Task: estimate the r²SCAN+rVV10 result for RbEuSiS4 (space group P212121) (at 600 K).
Answer: cubic-to-harmonic force ratio in percent at classical thermal displacements 28, 4ph percentage of the scattering rate of heat-carrying modes 20 and coherence contribution to lattice thermal conductivity in percent 30

Q: What does r2SCAN give for VBa₂N₃ (space group #64)?
A: The ε∞ is 6.43, the phonon contribution to the static permittivity is 14.9, the real part of the refractive index is 2.54, the optical anisotropy Δn is 0.134, the sub-gap reflectivity R is 0.189 and the electronic polarizability αe is 17.0 Å³ per formula unit.

Task: estimate the r²SCAN + spin-orbit coupling result for AgSr₂SbO₆ (space group #14) (remark: The undoped crystal's own electrons and holes change the coefficient by 10 μV/K or more up to 10¹⁸ per cm³ at 900 K, and the second set's often at heavier doping and lower temperature too. Those values hang on the gap, and on giving electrons and holes the same relaxation time. r2SCAN usually makes a gap too narrow. HSE06 gives these bands a gap of 2.50 eV).
Answer: σ/τ (undoped, 900 K) 0.0021 ×10¹⁸ per Ω m s

Task: estimate the r²SCAN and HSE06 result for Cu₂LaO₄ (space group #88).
Answer: ε∞ 5.83, phonon contribution to the static permittivity 6.99, real part of the refractive index 2.41, optical anisotropy Δn 0.371, sub-gap reflectivity R 0.172 and electronic polarizability αe 12.4 Å³ per formula unit

Task: estimate the r2SCAN result for SiSe₂O₆ (space group #14) (calculated at 300 K).
Answer: median group velocity of heat-carrying phonons along the direction of lowest thermal conductivity 2.0 km/s and median relaxation time τ of the heat carriers in the most thermally resistive direction 22 ps

Q: What does r2SCAN give for Pd₂LaO₄ (space group #88)?
A: The net spin moment is 0.1 μB/atom.

Task: estimate the r²SCAN+rVV10 result for Mg₂TeS (space group #160) (calculated at 600 K).
Answer: cubic-to-harmonic force ratio in percent at classical thermal displacements 30, 4ph percentage of the scattering rate of heat-carrying modes 24 and coherence contribution to lattice thermal conductivity in percent 2

Task: estimate the r2SCAN result for SmScO3 (space group Pnma) (at 600 K).
Answer: phonon thermal conductivity in the a direction inside one 100 nm grain 1.9 W/(m K), lattice thermal conductivity κL of an individual 100 nm crystallite along the b axis 1.8 W/(m K) and κL ∥ c (within one 100 nm grain) 2.0 W/(m K)

Q: What does r2SCAN give for La₂Zr₂O₇ (lanthanum zirconate) (space group #12)?
A: The effective longitudinal optical phonon frequency is 68 meV.

Q: What does r2SCAN give for BiGeSbO₆ (space group #149)?
A: The maximum longitudinal piezoelectric stress coefficient is 0.28 C/m2, the largest longitudinal piezoelectric charge coefficient is 2.0 pC/N, the max. piezo charge constant d (shear mode) is 4.3 pC/N, the abs(dh) is 0.0 pC/N, the longitudinal piezoelectric g constant maximised over direction is 10.0 mV m/N and the maximum k_t² is 0.1 %.

Task: estimate the HSE06 + spin-orbit coupling result for electrons as charge carriers in cesium silver bismuth chloride double perovskite.
Answer: maximum PF/τ at 300 K 13 ×10¹⁰ W/(m K² s), maximum PF/τ at 600 K 25 ×10¹⁰ W/(m K² s) and maximum PF/τ at 900 K 27 ×10¹⁰ W/(m K² s)

Q: What does r2SCAN give for Ga₂Sr₂S₅ (space group #61) (calculated at 600 K)?
A: The κ_lat is 0.91 W/(m K), the isotopically pure lattice thermal conductivity is 0.92 W/(m K), the phonon thermal conductivity for a grain size of 100 nm is 0.76 W/(m K), the lattice component of thermal diffusivity is 0.53 mm²/s, the ρc_v is 1.71 MJ/(m³ K) and the heat-capacity-weighted anharmonic linewidth-to-frequency ratio in percent is 4.8.

Q: What does r²SCAN+rVV10 give for Hf2SeS3 (space group P-3m1) (at 600 K)?
A: The median group velocity of heat-carrying phonons along the direction of lowest thermal conductivity is 1.4 km/s and the median relaxation time τ of the heat carriers in the most thermally resistive direction is 40 ps.

Q: What does HSE06 + spin-orbit coupling give for hole carriers in Sn₂ZnBeAs₄ (space group #82)?
A: The maximum PF/τ at 300 K is 7.5 ×10¹⁰ W/(m K² s), the maximum PF/τ at 600 K is 28 ×10¹⁰ W/(m K² s) and the maximum PF/τ at 900 K is 56 ×10¹⁰ W/(m K² s).

Task: estimate the HSE06 + spin-orbit coupling result for In₃CuP₂S₂ (space group #115).
Answer: relaxation-time-normalized electrical conductivity of the undoped crystal parallel to the a axis at 600 K 0.00029 ×10¹⁸ per Ω m s, relaxation-time-normalized electrical conductivity of the undoped crystal parallel to the a axis at 900 K 0.015 ×10¹⁸ per Ω m s, σc/τ (undoped, 600 K) 0.00030 ×10¹⁸ per Ω m s and σc/τ (undoped, 900 K) 0.015 ×10¹⁸ per Ω m s

Q: What does r²SCAN+rVV10 give for GeSi2Se6 (space group C2/c)?
A: The upper limit of the phonon spectrum is 477 cm^-1, the maximum longitudinal phonon frequency at the Gamma point is 473 cm^-1, the DOS-weighted average phonon frequency ωav is 195 cm^-1, the Debye temp. (from avg. phonon frequency) is 374 K, the maximum phonon gap is 44 cm^-1 and the zero-point energy (ZPE) is 36.2 meV/atom.

Task: estimate the r2SCAN result for Gd₃NCl₆ (space group #2) (calculated at 300 K).
Answer: κ_lat 0.61 W/(m K), isotopically pure lattice thermal conductivity 0.61 W/(m K), phonon thermal conductivity for a grain size of 100 nm 0.55 W/(m K), lattice component of thermal diffusivity 0.39 mm²/s, ρc_v 1.57 MJ/(m³ K) and heat-capacity-weighted anharmonic linewidth-to-frequency ratio in percent 6.8

Q: What does r²SCAN+U and HSE06 give for V₃Zn₂O₈ (space group #1)?
A: The static dielectric constant κ is 24.

Task: estimate the HSE06 result for electrons in ErNbO4 (space group C2/c).
Answer: Seebeck coefficient α for a doping density of 1e+18/cm³ at 300 K -663 μV K⁻¹, Seebeck coefficient α for a doping density of 1e+19/cm³ at 300 K -465 μV K⁻¹, Seebeck coefficient α for a doping density of 1e+20/cm³ at 300 K -272 μV K⁻¹ and Seebeck coefficient α for a doping density of 1e+21/cm³ at 300 K -114 μV K⁻¹

Task: estimate the r²SCAN + spin-orbit coupling result for hole carriers in SiTe (silicon monotelluride) (space group #36) (remark: The undoped crystal's own electrons and holes change the coefficient by 10 μV/K or more up to 10¹⁸ per cm³ at 600 K and up to 10¹⁹ at 900 K, and the second set's often at heavier doping and lower temperature too. Those values, of which some even have their sign reversed, hang on the gap, and on giving electrons and holes the same relaxation time. r2SCAN usually makes a gap too narrow. HSE06 gives these bands a gap of 0.91 eV).
Answer: Seebeck coefficient α for a doping density of 1e+18/cm³ at 600 K 528 μV K⁻¹, Seebeck coefficient α for a doping density of 1e+19/cm³ at 600 K 483 μV K⁻¹, Seebeck coefficient α for a doping density of 1e+20/cm³ at 600 K 292 μV K⁻¹ and Seebeck coefficient α for a doping density of 1e+21/cm³ at 600 K 119 μV K⁻¹

Task: estimate the r²SCAN+U result for AlGaCoO₄ (space group #91).
Answer: upper limit of the phonon spectrum 750 cm^-1, DOS-weighted average phonon frequency ωav 411 cm^-1, Debye temp. (from avg. phonon frequency) 788 K, maximum phonon gap 0 cm^-1, zero-point energy (ZPE) 76.4 meV/atom and specific heat at constant volume at 298 K 0.569 J/g·K

Q: What does r2SCAN give for AlMg₁₄CuO₁₆ (space group #47)?
A: The average Cu vibrational frequency ωav is 126 cm^-1, the average Mg vibrational frequency ωav is 347 cm^-1, the average Al vibrational frequency ωav is 380 cm^-1 and the average O vibrational frequency ωav is 445 cm^-1.

Task: estimate the HSE06 + spin-orbit coupling result for electrons as charge carriers in Ga₂Sr₃P₄ (space group #58).
Answer: Seebeck coefficient α for a doping density of 1e+18/cm³ at 600 K -567 μV K⁻¹, Seebeck coefficient α for a doping density of 1e+19/cm³ at 600 K -370 μV K⁻¹, Seebeck coefficient α for a doping density of 1e+20/cm³ at 600 K -178 μV K⁻¹ and Seebeck coefficient α for a doping density of 1e+21/cm³ at 600 K -29 μV K⁻¹

Task: estimate the r2SCAN result for alpha-Ta5Si3 (space group I4/mcm) (at 300 K) (remark: metallic, and in good metals electrons carry most of the heat; the lattice part leaves out scattering by electrons, so may be too high).
Answer: electronic thermal conductivity from the Wiedemann–Franz law at 300 K 9.9 W/(m K), phonon thermal conductivity in the a direction inside one 100 nm grain 6.0 W/(m K), lattice thermal conductivity κL of an individual 100 nm crystallite along the b axis 6.0 W/(m K) and κL ∥ c (within one 100 nm grain) 7.1 W/(m K)

Q: What does HSE06 + spin-orbit coupling give for Zn₄CdTe₅ (space group #156)?
A: The carrier concentration n = p in the undoped material at 900 K is 6.9e+14 per cm³.

Q: What does r²SCAN+U give for Mg6CoMnO8 (space group P4/mmm) (at 600 K)?
A: The phonon thermal conductivity in the a direction inside one 100 nm grain is 7.3 W/(m K), the lattice thermal conductivity κL of an individual 100 nm crystallite along the b axis is 7.3 W/(m K) and the κL ∥ c (within one 100 nm grain) is 6.9 W/(m K).

Task: estimate the r2SCAN result for FeNiS₄ (space group #14) (calculated at 600 K).
Answer: cubic-to-harmonic force ratio in percent at classical thermal displacements 17, 4ph percentage of the scattering rate of heat-carrying modes 10 and coherence contribution to lattice thermal conductivity in percent 3

Task: estimate the r2SCAN result for Nb₅N₆ (space group #193).
Answer: one-dimensional r.m.s. amplitude of vibration of niobium atoms at 298 K 0.053 Å and one-dimensional r.m.s. amplitude of vibration of nitrogen atoms at 298 K 0.060 Å

Task: estimate the r²SCAN+rVV10 result for HgMnTe2 (space group R3m).
Answer: upper limit of the phonon spectrum 230 cm^-1, DOS-weighted average phonon frequency ωav 98 cm^-1, Debye temp. (from avg. phonon frequency) 188 K, maximum phonon gap 77 cm^-1, zero-point energy (ZPE) 18.2 meV/atom and specific heat at constant volume at 298 K 0.190 J/g·K

Q: What does r2SCAN give for RbSc(SeO3)2 (space group P63mc)?
A: The upper limit of the phonon spectrum is 920 cm^-1, the DOS-weighted average phonon frequency ωav is 332 cm^-1, the Debye temp. (from avg. phonon frequency) is 638 K, the maximum phonon gap is 102 cm^-1, the zero-point energy (ZPE) is 61.8 meV/atom and the specific heat at constant volume at 298 K is 0.506 J/g·K.

Task: estimate the r2SCAN result for Sr₂NH (strontium nitride hydride) (space group #166) (calculated at 300 K).
Answer: phonon frequency below which 50% of the heat is carried for a grain size of 100 nm 80 cm^-1 and phonon frequency below which 90% of the heat is carried for a grain size of 100 nm 156 cm^-1

Q: What does r2SCAN give for AlGaAg₂O₄ (space group #82)?
A: The most intense Raman peak is 449 cm^-1, the Raman peak area percent (strongest line) is 66, the scattering efficiency of the strongest Raman-active phonon is 260 ×10⁻⁹ per cm per sr, the Raman efficiency summed over all modes is 400 ×10⁻⁹ per cm per sr and the average high-frequency dielectric constant ε∞ is 4.21.